First-principles data

## ordered SrBr₀.₇₅Cl₁.₂₅ (Pm), +1.8% shear deformation between [100] and [010]
DFT-PBEsol results
strain energy Es: 0.297 meV atom⁻¹
σ_shear: 0.170 GPa

## NbMo4Si (Amm2), +2% uniaxial strain along [001]
PET-OMat-S (machine-learned potential) results
strain energy Es: 2.854 meV atom⁻¹
σ (uniaxial, tension positive): 2.890 GPa

## ordered Cs₁.₅Rb₀.₅LiP (Pm), uniaxial [100] strain of -3%
DFT-PBEsol results
strain energy Es: 0.836 meV atom⁻¹
σ (uniaxial, tension positive): -0.274 GPa

## famatinite-type Cu₃AsSe₄, uniaxial [001] strain of -0.8%
PET-OMAD-S (machine-learned potential) results
strain energy Es: 0.143 meV atom⁻¹
σ (uniaxial, tension positive): -0.277 GPa

## Li₂H₆PtO₆ (P3̄), -0.75% isotropic strain within the (0001) plane
r2SCAN+D3(BJ) results
strain energy Es: 0.320 meV atom⁻¹
average of the two in-plane principal stresses (tension taken as positive): -0.979 GPa

## rhombohedral LaAlO₃ (R3̄c), uniaxial [11̄00] strain of +2.4%
PET-OMat-S (machine-learned potential) results
strain energy Es: 5.110 meV atom⁻¹
σ (uniaxial, tension positive): 6.433 GPa

## 3R-MoS₂ (R3m), uniaxial [112̄0] strain of +3%
GFN1-xTB (tight binding) results
remark: doubtful: it relaxed to a cell whose proportions differ from the given one's by over 8%
strain energy Es: 6.253 meV atom⁻¹
σ (uniaxial, tension positive): 3.647 GPa

## hcp Au, +1% [112̄0] uniaxial strain, lateral dimensions fixed
DFT (LDA) results
remark: doubtful: the k-mesh, or the interpolation on it, may be too coarse
strain energy Es: 1.254 meV atom⁻¹
σ (uniaxial, tension positive): 2.348 GPa